WRu3 in P63/mmc by r2SCAN meta-GGA → hyperbolic bandwidth 0.00 eV, chroma C* 1, CIELAB lightness 83, colour coordinate a* -1, b* color value (+ yellow, − blue) 0.0, smallest eigenvalue of the plasma frequency tensor 5.01 eV
Ti3P-type Ta<sub>3</sub>Si by r2SCAN meta-GGA → hyperbolic bandwidth 0.00 eV, chroma C* 3, CIELAB lightness 78, colour coordinate a* 0.00, b* color value (+ yellow, − blue) 2.5, smallest eigenvalue of the plasma frequency tensor 1.63 eV